Crystal	Space group	Method	Plasma frequency along a [eV]	Plasma frequency along b [eV]	Plasma frequency along c [eV]	Highest plasma frequency of any direction [eV]
PdBa2	Pnma, No. 62	r2SCAN+rVV10	2.50	2.26	1.57	2.50